DFT results

amorphous gallium zinc oxide (Ga:Zn = 5:1 in atomic ratio) with interstitial hydrogen (174-atom cell, configuration 5, Fermi energy at the conduction band edge, ½H2 reference) was studied in r2SCAN (remark: a learned potential made the glass; the activation energy is too high, to judge by measurements), where its E_f + Em (lowest formation energy, long-range migration barrier), q = +1 equals 0.77 eV. Within HSE06 (relaxed in HSE06), interstitial H in amorphous In-Ga-Zn oxide (In:Ga:Zn = 5:1:3) (168-atom sample no. 6, Fermi level at the conduction band minimum, against ½H2) (remark: a learned potential made the glass; the activation energy is too high, to judge by measurements) is found to have an E_f + Em (lowest formation energy, long-range migration barrier), q = +1 of 0.05 eV. oxygen vacancy (V_O) in amorphous indium zinc oxide with In:Zn = 5:1 (sample-averaged, Fermi level at the conduction band minimum (n-type limit), ½O2 reference) was studied in DD-PBE0 (remark: a learned potential made the glass; not checked against measurements), where its E_f + Em (lowest formation energy, long-range migration barrier), q = +2 equals 2.78 eV. oxygen vacancy (V_O) in amorphous indium gallium oxide with In:Ga = 1:5 (180-atom cell, configuration 4, Fermi energy at the conduction band edge, ½O2 reference) was studied in DD-PBE0 (remark: a learned potential made the glass; not checked against measurements; corrected for the glass's own relaxation), where its E_f + Em (lowest formation energy, long-range migration barrier), q = +2 equals 5.32 eV. an O vacancy in amorphous In-Ga-Zn oxide (In:Ga:Zn = 1:4:1) (174-atom sample no. 3, Fermi level at the conduction band minimum, against ½O2) was studied in DD-PBE0 (remark: a learned potential made the glass; not checked against measurements), where its E_f + Em (lowest formation energy, long-range migration barrier), q = +2 equals 5.44 eV. Within r2SCAN, oxygen vacancy (V_O) in amorphous indium gallium oxide with In:Ga = 2:1 (180-atom cell, configuration 5, Fermi energy at the conduction band edge, ½O2 reference) (remark: a learned potential made the glass; not checked against measurements; corrected for the glass's own relaxation) is found to have an E_f + Em (lowest formation energy, long-range migration barrier), q = +2 of 2.12 eV. low-density amorphous InGaZnO4 (4.75 g/cm³) with an O vacancy (168-atom cell, configuration 6, Fermi energy at the conduction band edge, ½O2 reference) was studied in r2SCAN (remark: a learned potential made the glass; not checked against measurements), where its E_f + Em (lowest formation energy, long-range migration barrier), q = +2 equals 4.23 eV. Within DD-PBE0, amorphous indium zinc oxide (In:Zn = 1:1 in atomic ratio) with interstitial hydrogen (162-atom cell, configuration 6, Fermi energy at the conduction band edge, ½H2 reference) (remark: a learned potential made the glass; the activation energy is too high, to judge by measurements; the highest saddle's energy is only estimated) is found to have an E_f + Em (lowest formation energy, long-range migration barrier), q = +1 of 0.24 eV. Within HISS, interstitial H in amorphous In-Ga oxide (In:Ga = 3:1) (180-atom sample no. 7, Fermi level at the conduction band minimum, against ½H2) (remark: a learned potential made the glass; the activation energy is too high, to judge by measurements; the highest saddle's energy is only estimated) is found to have an E_f + Em (lowest formation energy, long-range migration barrier), q = +1 of 0.33 eV. interstitial H in amorphous In-Ga-Zn oxide (In:Ga:Zn = 2:2:1) (168-atom sample no. 3, Fermi level at the conduction band minimum, against ½H2) was studied in DD-PBE0 (remark: a learned potential made the glass; the activation energy is too high, to judge by measurements), where its E_f + Em (lowest formation energy, long-range migration barrier), q = +1 equals 0.73 eV. Within r2SCAN, oxygen vacancy (V_O) in amorphous indium gallium zinc oxide with In:Ga:Zn = 3:2:1 (174-atom cell, configuration 6, Fermi energy at the conduction band edge, ½O2 reference) (remark: a learned potential made the glass; not checked against measurements) is found to have an E_f + Em (lowest formation energy, long-range migration barrier), q = +2 of 3.03 eV. oxygen vacancy (V_O) in amorphous gallium zinc oxide with Ga:Zn = 1:1 (162-atom cell, configuration 2, Fermi energy at the conduction band edge, ½O2 reference) was studied in HSE06 (relaxed in HSE06) (remark: a learned potential made the glass; not checked against measurements; corrected for the glass's own relaxation), where its E_f + Em (lowest formation energy, long-range migration barrier), q = +2 equals 4.53 eV.